{"compound": "Pr₂Zn₅Sn", "space_group": "Cmcm, No. 63", "method": "DFT-r2SCAN", "shortest Zn–Zn distance [Å]": 2.54, "shortest Zn–Sn bond length [Å]": 2.66, "shortest Pr–Zn bond length [Å]": 3.14}
{"compound": "PdV₂Se₂S₄", "space_group": "C2/m, No. 12", "method": "r²SCAN+rVV10", "shortest Pd–S bond length [Å]": 2.32, "shortest V–S bond length [Å]": 2.36, "shortest Pd–Se bond length [Å]": 2.45}
{"compound": "CaAu5Al2", "space_group": "Immm", "method": "DFT-r2SCAN", "shortest Au–Al bond length [Å]": 2.47, "shortest Ca–Au bond length [Å]": 3.24}
{"compound": "Cr2Ni5Ir", "space_group": "Pbam", "method": "DFT-r2SCAN", "shortest Cr–Ni bond length [Å]": 2.49, "shortest Ni–Ni distance [Å]": 2.50, "shortest Ni–Ir bond length [Å]": 2.54}
{"compound": "Rh₂SbTe₃", "space_group": "Pm, No. 6", "method": "DFT-r2SCAN", "shortest Rh–Te bond length [Å]": 2.64, "shortest Rh–Sb bond length [Å]": 2.65}
{"compound": "ordered Ge₀.₃₁₂₅Si₀.₆₈₇₅", "space_group": "P1, No. 1", "method": "DFT-r2SCAN", "shortest Si–Si distance [Å]": 2.35, "shortest Ge–Si bond length [Å]": 2.39}
{"compound": "Ca₄GeBi", "space_group": "C2/c, No. 15", "method": "DFT-r2SCAN", "shortest Ca–Ge bond length [Å]": 3.04, "shortest Ca–Bi bond length [Å]": 3.30}
{"compound": "C₆H₁₄O₆", "space_group": "P2₁, No. 4", "method": "r²SCAN+rVV10", "shortest H–O bond length [Å]": 0.98, "shortest C–H bond length [Å]": 1.09}
{"compound": "Sc₂FeIn₈", "space_group": "P4/mmm, No. 123", "method": "DFT-r2SCAN", "shortest Fe–In bond length [Å]": 2.71, "shortest In–In distance [Å]": 2.99, "shortest Sc–In bond length [Å]": 3.17}
{"compound": "Rb₄Np₃PuO₁₂", "space_group": "Fmmm, No. 69", "method": "DFT-r2SCAN", "shortest Np–O bond length [Å]": 2.03, "shortest Pu–O bond length [Å]": 2.14, "shortest Rb–O bond length [Å]": 3.05}
{"compound": "LaMg₉Pt₂", "space_group": "I4₁/amd, No. 141", "method": "DFT-r2SCAN", "shortest Mg–Pt bond length [Å]": 2.77, "shortest Mg–Mg distance [Å]": 2.85, "shortest La–Mg bond length [Å]": 3.62}
{"compound": "Ni3(AsO4)2", "space_group": "P-1", "method": "r²SCAN+U", "shortest As–O bond length [Å]": 1.68, "shortest Ni–O bond length [Å]": 1.93}